Calculated properties

r2SCAN+rVV10 run on Rb2AgAsCl6 (space group Fm-3m) finished: shortest As–Cl distance = 2.49 Å, shortest Ag–Cl distance = 2.63 Å, shortest Rb–Cl distance = 3.62 Å
r2SCAN+rVV10 run on CeTe (space group Fm-3m) finished: net magnetization = 0.65 μ_B/atom
r²SCAN run on Ga3Ni2Sr2 (space group C2/m) finished: mean atoms-in-molecules (AIM) charge on Sr = 1.26 e, mean atoms-in-molecules (AIM) charge on Ni = -0.70 e, mean atoms-in-molecules (AIM) charge on Ga = -0.38 e
r²SCAN run on SrLi2Rb2F7 (space group C2/m) finished: theoretical bandgap = 0.21 eV
r²SCAN run on IrCoFe6 (space group Cmmm) finished: Fermi-level density of states g(EF) in the presence of SOC = 0.32 per eV per atom, cohesive energy with SOC = 4.98 eV per atom
r²SCAN run on jagüéite (Pd3Cu2Se4) finished: shortest Cu–Se distance = 2.40 Å, shortest Pd–Se distance = 2.46 Å
r²SCAN run on Ni3TiHf2 (space group Pmmn) finished: average imaginary part of the interband relative permittivity (800–2500 nm) = 40
r2SCAN+rVV10 run on C10H13N5OS (space group C2) finished: main component Vzz of the EFG tensor at O = 17.5 ×10²¹ V/m², quadrupole asymmetry parameter for oxygen = 0.76, absolute value of eQV_zz/h at the oxygen nucleus = 10.8 MHz, highest zero-field quadrupole resonance frequency of the O nuclei = 2.98 MHz, main component Vzz of the EFG tensor at S = 22.4 ×10²¹ V/m², quadrupole asymmetry parameter for sulfur = 0.46